DFT results

Q: What does PBE give for the (100) facet of orthorhombic IrO4Pt (Cmmm, No. 65) (d_slab = 9.7 Å)?
A: The surface energy is 0.91 J/m².

As measured, O2Si (amorphous, fused silica) has a mean surface energy of 0.3 J/m² (approximate, solid-vapour).
Q: What does MACE-MPA-0 (machine-learned potential) give for the (100) facet of low cristobalite (O2Si) (d_slab = 10.2 Å)?
A: The surface energy is 1.79 J/m².

Task: estimate the PET-MAD-S 1.6 (machine-learned potential) result for the (10-10) surface of HfZr2CN2 (P-3m1) (11.2 Å film).
Answer: surface energy 2.90 J/m²

As measured, Fe (Im-3m) has a mean surface energy of 1.95 J/m² (in ultra high vacuum or helium).
Task: estimate the r2SCAN result for the (001) surface of bcc Fe (Im-3m) (7.1 Å film) (remark: doubtful: it includes the strain energy of another functional's geometry).
Answer: surface energy 2.34 J/m²

Task: estimate the r2SCAN+rVV10 result for the (001) surface of α-ZrSi (Pnma) (5.3 Å film) (remark: doubtful: it includes the strain energy of another functional's geometry).
Answer: surface energy 2.58 J/m²

Q: What does LDA give for the (010) surface of Pd2SiGe (Pmc21) (12.3 Å film) (remark: doubtful: it includes the strain energy of another functional's geometry)?
A: The surface energy is 1.98 J/m².

Task: estimate the r2SCAN result for the (010) facet of monoclinic ordered In0.8Al0.2Sb (Cm, No. 8) (d_slab = 9.1 Å).
Answer: surface energy 0.46 J/m²

Task: estimate the SevenNet-0 (machine-learned potential) result for the (100) surface of NbMo (Cmmm) (9.6 Å film).
Answer: surface energy 2.71 J/m²

Task: estimate the PET-OMAD-S (machine-learned potential) result for the (11-20) surface of CdHgZn3S5 (R3m) (7.8 Å film).
Answer: surface energy 0.33 J/m²

Task: estimate the r2SCAN result for the (010) facet of monoclinic ordered Hf0.5Ti0.5S2 (Pc, No. 7) (d_slab = 18.6 Å).
Answer: surface energy 0.91 J/m²

Q: What does PBE give for the (0001) facet of hexagonal GeO2 (d_slab = 7.6 Å)?
A: The surface energy is 0.85 J/m².

Task: estimate the PBEsol result for the (110) surface of AlSb (F-43m) (8.8 Å film) (remark: doubtful: it includes the strain energy of another functional's geometry).
Answer: surface energy 0.63 J/m²

Q: What does PET-MAD-S 1.6 (machine-learned potential) give for the (11-20) facet of trigonal C2GaNb (P-3m1, No. 164) (d_slab = 8.8 Å)?
A: The surface energy is 1.86 J/m².

Task: estimate the PBEsol result for the (100) surface of Pt2GeSi (Pmma) (4.9 Å film).
Answer: surface energy 0.81 J/m²

Task: estimate the PBEsol+D3(BJ) result for the (100) facet of θ-Al2Cu (d_slab = 9.0 Å) (remark: doubtful: it includes the strain energy of another functional's geometry).
Answer: surface energy 2.09 J/m²

Q: What does WC give for the (11-20) facet of trigonal Pb2S2SeSn (P3m1, No. 156) (d_slab = 8.5 Å) (remark: doubtful: it includes the strain energy of another functional's geometry)?
A: The surface energy is 0.43 J/m².

Task: estimate the PBE+D3 result for the (100) facet of orthorhombic CaCdF4 (Pmmn, No. 59) (d_slab = 3.9 Å) (remark: doubtful: it includes the strain energy of another functional's geometry).
Answer: surface energy 0.61 J/m²

Measurements on Al (Fm-3m) find a mean surface energy of 1.08 J/m² (solid at melting point).
Task: estimate the r2SCAN result for the (110) facet of alpha-Al (d_slab = 11.4 Å) (remark: doubtful: it includes the strain energy of another functional's geometry).
Answer: surface energy 1.09 J/m²

Q: What does PBE give for the (11-20) surface of RuMo (R-3m) (5.5 Å film)?
A: The surface energy is 2.52 J/m².

Task: estimate the RPBE result for the (100) facet of tetragonal InN4Sc2Y (I-4m2, No. 119) (d_slab = 4.6 Å) (remark: doubtful: it includes the strain energy of another functional's geometry).
Answer: surface energy 0.72 J/m²

Task: estimate the PBEsol result for the (010) facet of orthorhombic CoFeNi (Imm2, No. 44) (d_slab = 5.3 Å).
Answer: surface energy 2.82 J/m²

Task: estimate the LDA result for the (100) facet of orthorhombic B2FeNi (Pmn2_1, No. 31) (d_slab = 4.6 Å) (remark: doubtful: it includes the strain energy of another functional's geometry).
Answer: surface energy 3.63 J/m²

Task: estimate the PET-OMat-S (machine-learned potential) result for the (11-20) facet of 1T-RhTe2 (d_slab = 9.8 Å).
Answer: surface energy 0.72 J/m²

Task: estimate the PBE+D3 result for the (100) facet of tetragonal CaGa3Si (I4mm, No. 107) (d_slab = 9.0 Å) (remark: doubtful: it includes the strain energy of another functional's geometry).
Answer: surface energy 0.73 J/m²

Q: What does PET-OMat-S (machine-learned potential) give for the (11-20) facet of rhombohedral ordered CdS0.2Te0.8 (R3m, No. 160) (d_slab = 9.2 Å)?
A: The surface energy is 0.17 J/m².

Task: estimate the PBEsol result for the (11-20) surface of MgZn2Se3 (P3m1) (4.1 Å film).
Answer: surface energy 0.35 J/m²

Task: estimate the MACE-MPA-0+D3(BJ) (machine-learned potential) result for the (001) facet of rock-salt AgCl (Fm-3m, No. 225) (d_slab = 10.9 Å).
Answer: surface energy 0.36 J/m²

Task: estimate the PBEsol result for the (100) facet of monoclinic Ga2O3 (d_slab = 11.9 Å).
Answer: surface energy 0.59 J/m²

Q: What does LDA give for the (11-20) facet of rhombohedral Cd2ClP (R3m, No. 160) (d_slab = 8.6 Å) (remark: doubtful: it includes the strain energy of another functional's geometry)?
A: The surface energy is 0.29 J/m².

Q: What does PBE give for the (001) facet of orthorhombic MoSi6W2 (Immm, No. 71) (d_slab = 4.8 Å)?
A: The surface energy is 2.64 J/m².

Task: estimate the PW91 result for the (001) surface of MnP-type MoAs (Pnma) (9.6 Å film) (remark: doubtful: it includes the strain energy of another functional's geometry).
Answer: surface energy 1.71 J/m²

Q: What does WC give for the (110) facet of tetragonal GeSiW (P4/mmm, No. 123) (d_slab = 9.2 Å) (remark: doubtful: it includes the strain energy of another functional's geometry)?
A: The surface energy is 2.15 J/m².